DFT results

[BEEF-vdW on rescaled rev-vdW-DF2 geometries] Si/Ti-terminated Ti₅Si₃(0001) with one Ti atom 5.1 Å below the surface replaced by Mo (remark: the same calculation in rev-vdW-DF2 missed its lab check on pure metals): substitution energy (Mo taken from solid Mo, Ti returned to solid Ti) = 0.69 eV
[rev-vdW-DF2] Pd-doped Ru(101̄0) (one substitutional Pd in the topmost layer) (remark: this method missed its lab check on pure metals): substitution energy (Pd taken from solid Pd, Ru returned to solid Ru) = -0.44 eV, segregation energy (from the like site 4.6 Å deep, negative if this site is favored) = -0.88 eV